Calculated properties

formula, symmetry, system, functional, remark, result
H diffusion along the coincidence interface of Ir(111) with O-terminated α-quartz SiO2(0001), -, "matched at 13:4 surface cells, rotated by 13.9°, SiO2 strained by -0.4% and -0.4%", DFT (r2SCAN), this method missed its lab check; an idealized interface, ΔE for moving the solute from its most stable bulk Ir site to the segregation site (negative = downhill) -2.37 eV
clean monoclinic HfO2(-111) surface, -, "band of the rock of CH3 bonded to Si (the 3rd highest in wavenumber of 3 such; one mode per cell) at the reacting site after the step SiMe3(NMe2) → SiMe3* + NMe2*, 1.3 nm² cell", rev-vdW-DF2, such values missed their lab check in r2SCAN+rVV10; the product may have lower forms, harmonic vibrational wavenumber ν̃ 648 cm-1
wurtzite AlN with 16.7% Mg and 16.7% Si on the cation sublattice, -, "(0001) film at +1% biaxial strain, one quasi-random Al32Mg8Si8N48 cell, uniform polarization reversal through the layered hexagonal structure", DFT (r2SCAN), the same calculation in r2SCAN+rVV10 missed its lab check; real films switch at far lower fields, "homogeneous-switching coercive field from the path's steepest slope, forward 35.7 MV/cm; intrinsic Ec from the steepest slope of the path (backward) 35.9 MV/cm"
CH3CHCHC(ads) on the mixed Si–Ti termination of C54-TiSi2(131) (unit cell edges a < b < c), -, -, RPBE//rev-vdW-DF2, the same calculation in rev-vdW-DF2 missed its lab check, formation energy relative to CH4(g) and H2(g) 4.39 eV
single Y atom adsorbed on clean AlN(10-10), -, -, transition-state theory on rev-vdW-DF2 with r2SCAN+rVV10's prefactor, the same calculation in r2SCAN+rVV10 missed its lab check on barriers, hopping rate per path in the second easiest direction at 25 °C 7e-32 s⁻¹; hopping rate per path in the second easiest direction at 100 °C 5.4e-23 s⁻¹; hopping rate per path in the second easiest direction at 250 °C 7.2e-13 s⁻¹; hopping rate per path in the second easiest direction at 400 °C 3e-07 s⁻¹
non-crystalline Ga2O3, -, "O atom (bonded to 3 Ga; 2.96 Å from the defect) at an O vacancy (charge 0; the missing O was bonded to 4 Ga; nearest metals Ga at 1.2 Å, Ga at 1.7 Å, Ga at 2.2 Å, Ga at 2.5 Å and Ga at 3.5 Å)", LAK on r2SCAN geometries, such values missed their lab check; a learned potential made the glass, oxygen-17 quadrupolar coupling C_Q 4.20 MHz
amorphous 1:2:1 indium-gallium-zinc oxide, -, "O atom (bonded to 1 In, 1 Ga and 1 Zn; to 1 In, 1 Ga and 2 Zn without the defect; 2.11 Å from the defect) at an O vacancy (charge +2; the missing O was bonded to 2 In, 1 Ga and 1 Zn; nearest metals Ga at 2.1 Å, In at 2.3 Å, Zn at 2.6 Å, In at 3.1 Å and Zn at 3.3 Å)", DFT (r2SCAN), such values missed their lab check; a learned potential made the glass, oxygen-17 quadrupolar coupling C_Q 4.17 MHz; asymmetry parameter η of the electric field gradient tensor 0.27
amorphous 1:3:2 indium-gallium-zinc oxide, -, "Zn atom (bonded to 4 O; 3.89 Å from the defect) at interstitial H (charge -1; as H on metal; nearest metals Zn at 1.6 Å, Ga at 1.9 Å, Ga at 2.7 Å, Zn at 2.7 Å and Zn at 3.6 Å)", LAK on r2SCAN geometries, such values missed their lab check; a learned potential made the glass; usually not the lowest form at this charge, C_Q(⁶⁷Zn) -22.3 MHz
Nb diffusion along the Σ11 (113)[1-10] symmetric tilt grain boundary in fcc Ir, -, -, DFT (PBEsol), the same calculation in r2SCAN missed its lab check, "sum of migration energy along [1-10] and any defect formation energy 3.03 eV; sum of migration energy along [33-2] and any defect formation energy 4.20 eV; minimum activation energy over directions, referenced to bulk diffusion -1.70 eV; activation energy in the easiest direction minus the bulk value, plus the segregation energy -1.81 eV"
"3.0×10²¹ cm⁻³ Mg-doped SiC (polytype 4H, P63mc, Si-site dopant fraction 6.25%)", -, "periodic array of neutral dopants, site beside 4 C (quasi-cubic), at the undoped r2SCAN lattice, site symmetry 3m, no spin-orbit coupling", LAK on r2SCAN geometries, "not checked against measurements; another form is close in energy, and other methods may prefer it; the valence band edge is ill-defined", "calculated first moment of the lowest minority-spin in-gap impurity band above the VBM 0.71 eV; calculated bottom of the lowest-lying minority-spin impurity band within the bandgap, relative to the VBM 0.33 eV; calculated E_top − E_VBM of the lowest minority-spin in-gap impurity band 1.58 eV; electron filling of the lowest-energy minority-spin impurity band in the bandgap 1.0 %; fraction on Mg of the lowest minority-spin impurity band in the gap 9 %; contribution of the neighbors of Mg to the lowest minority-spin impurity band in the gap 62 %"
diamond cubic Si, Fd-3m, "substitutional selenium atom neighboring a substitutional selenium atom, charge +1, spin 1/2, about D3d symmetry", hybrid DFT (HSE06), probably depends on the cell's size; sensitive to the k-mesh, integrated spin density summed over all Se sites 0.03 electrons; integrated spin density summed over all Si sites 0.96 electrons
"Hf0.5Zr0.5O2:(Sc,W) in the polar Pca2₁ phase, on 12.5% and 6.25% of cation sites respectively", -, "stress-free, one quasi-random Hf13Zr13Sc4W2O64 cell, uniform polarization reversal with the polar and spacer layers swapping roles", DFT (PBEsol), not checked against measurements; another path to the same state is lower, activation barrier for ferroelectric switching 61.0 meV per formula unit
"GaN(0001), with NH2 on three in four of the top Ga atoms and NH3 on the rest", -, "C atom (in C5HF6O2, which has no bond to the surface; bonded to H and 2 C) of reacted hexafluoroacetylacetone (enol) (split into C5HF6O2 (with no bond to the surface) and H (on N)), coverage 0.95 per nm²", r2SCAN+rVV10, the slab has an unscreened polarization field; other products may be lower, r(C-H) 1.08 Å; d_min(C–C) 1.39 Å; max. C-C bond distance 1.41 Å; height z (z = 0 at the top heavy atom of the adsorbate-free surface) 3.4 Å
glassy GeS2, -, "reaction Ge-S + HCl → Ge-Cl + H-S of one molecule with one Ge-S bond, at one 2.21 Å bond picked as typical, with the attacked Ge bonded to 4 S, and the leaving S to 2 Ge at an angle of 98° to the bond", PBE0-D3(BJ) on r2SCAN+rVV10 geometries, a learned potential made the glass, "calculated electronic gap of the cell at k = 0 before the gas molecule enters 2.79 eV; calculated Γ-point electronic gap of the cell in the initial state (molecule in place, not yet reacted) 2.75 eV; calculated Eg (supercell, Γ, product state) 2.66 eV"
amorphous In-Zn oxide (In:Zn = 1:5), -, "H atom (neighbours Zn at 1.59 Å (which has 3 O), Zn at 1.89 Å (4 O); nearest O at 2.44 and 2.64 Å) at an O vacancy with one H 3.5 Å away (charge -1; as H on metal; the missing O was bonded to 1 In and 3 Zn; the metals nearest to the vacant site are In at 1.6 Å, Zn at 1.9 Å, Zn at 2.6 Å, Zn at 2.6 Å and Zn at 3.0 Å)", HSE06 on r2SCAN geometries, "such values missed their lab check, which had only other elements; a learned potential made the glass; metals trap two of the electrons, and in HSE06 such forms are almost never as stable as charge +1; includes a lasting rearrangement of the glass", quadrupolar coupling C_Q(²H) 0.084 MHz; asymmetry parameter η of the electric field gradient tensor 0.01
amorphous Si2N2O, -, "reaction Si-N + HCl → Si-Cl + H-N of one molecule with one Si-N bond, at one 1.76 Å bond picked as typical, with the attacked Si bonded to 1 O and 3 N, and the leaving N to 3 Si at angles of 134° and 139° to the bond", rev-vdW-DF2 on r2SCAN+rVV10 geometries, "barely checked against measurements; a learned potential made the glass; probably about 0.2 eV too low, to judge by coupled cluster on molecules", TS energy (relative to the isolated molecule and bare glass) 2.89 eV; reaction barrier measured from the molecule's most stable state beside the bond 0.60 eV
α-Al2O3, R-3c, "Ga on Al's site next to Mg on Al's site, charge +2, spin 3/2, about C1 symmetry, nucleus: Ga with 6 O at 1.87 to 2.08 Å, part of the defect, 4.92 Å from the atom with the most spin", r2SCAN on HSE06 geometries, "the sign means little, as η is near 1", nuclear quadrupole coupling constant (NQCC) of gallium-69 12.6 MHz
H elimination from adsorbed Si3H8 to adsorbed SiH3SiHSiH3 on Si-terminated PtSi(011) (lattice axes b < a < c) carrying 5.1 F/nm², -, 1.58 nm² cell, optB88-vdW//rev-vdW-DF2, the same calculation in rev-vdW-DF2 missed its lab check on clean surfaces' barriers, "Ea of the reverse step, with the products adsorbed apart as the reference 0.35 eV"
amorphous indium gallium oxide with an atomic In:Ga ratio of 1:5, -, "O atom (bonded to 1 In and 2 Ga; 3.81 Å from the defect) at an O vacancy holding one H (charge +1; as H on metal; the missing O was bonded to 3 Ga; nearest metals Ga at 1.8 Å, Ga at 1.9 Å, Ga at 2.2 Å, Ga at 3.6 Å and Ga at 3.8 Å)", DFT (r2SCAN), "not checked against measurements; a learned potential made the glass; without the cell's charged background, about 0.2 eV higher per unit of positive charge; with the core hole its sign may differ", "initial-state ΔBE(O 1s) vs. the O mean in the defect-free film -0.47 eV; O 1s BE shift (initial state only, same atom, defective minus pristine) -0.10 eV"
amorphous In-Ga-Zn oxide (In:Ga:Zn = 10:1:1), -, "O atom (bonded to 4 In; 2.60 Å from the defect) at interstitial H (charge +1; as a hydroxyl; nearest metals Zn at 2.5 Å, In at 2.7 Å, In at 2.8 Å, In at 2.8 Å and In at 3.4 Å)", DFT (r2SCAN), such values missed their lab check; a learned potential made the glass, oxygen-17 quadrupolar coupling C_Q 2.83 MHz; asymmetry parameter η of the electric field gradient tensor 0.51
hexagonal La2O3, -, "nitrogen on the oxygen site neighboring nitrogen on the oxygen site, charge +1, spin 1/2, on the O site with 6 La at a mean 2.73 Å and the O site with 4 La at a mean 2.39 Å, about Cs symmetry", hybrid DFT (HSE06), this charge is never the stable one, integrated spin density summed over all La sites 0.09 electrons; integrated spin density summed over all N sites 0.86 electrons; integrated spin density summed over all O sites 0.06 electrons
CoSi2, Fm-3m, "oxygen diffusing interstitially, at the highest saddle for diffusion in three dimensions, O next to 2 Si and 1 Co, host Co displaced off the lattice sites", DFT (r2SCAN), -, shortest oxygen-silicon distance 1.72 Å; shortest oxygen-cobalt distance 1.91 Å; distance from O to the nearest ideal Co lattice site (vacant) 1.12 Å
aqueous cleavage of the Hf-N bond of Hf(NH2)3-NHHf(NH2)3 (a cluster model of a nitrogen-rich nitride of Hf) by HF2⁻, -, "3 further explicit waters, etchant at 1 mol/L, a path on which the metal first binds the new group", r2SCAN-D4/SMD//B3LYP-D4, "this method missed its lab check; the metal has fewer neighbors than in many solids, so may react far more easily than its film; the metal may hold too few waters; ωB97M-V's barriers on metals are below measured ones; forms with a further bridge, which can be much lower, were left out", log10(k_Eyring/s⁻¹) per bond at 25 °C with 1 mol/L etchant 5.4
"SiO2(101) (α-cristobalite, single SiOH: 4.9 nm⁻²)", -, "C atom (in C8H24GeO2SbSi2; bonded to 3 H and O; one of 2 alike) of the adsorbed product of the step O-Ge(OMe)3* + Sb(SiMe3)3 → O-Ge(OMe)2(Sb(SiMe3)2)* + SiMe3(OMe) (earlier: Ge(OMe)4 binds at O-H and loses OMe as MeOH), coverage 0.61 per nm²", PBEsol ΔSCF on r2SCAN+rVV10 geometries, "its lab check passed, but had no case like this; the product may have lower forms; less sure, as electrons probably drifted into a level that the hole pulls down", "EB(C 1s) (adsorbate-free surface E_vac = 0, calibrated to one experimental line) 291.83 eV"